First-principles data

- Mo4RuPd3 (P4mm), (001) surface: DFT-PBEsol surface formation energy 1.9 J m-2
- CaYAlO4 (I4mm, #107), (100) facet: DFT-r2SCAN surface formation energy 1.4 J m-2
- Li2Sc2ThZr4N8 (P-3m1, #164), (0001) facet: DFT-r2SCAN surface formation energy 0.6 J m-2
- KNaTlGaF6 (P42/mmc), (001) surface: DFT-r2SCAN surface formation energy 0.5 J m-2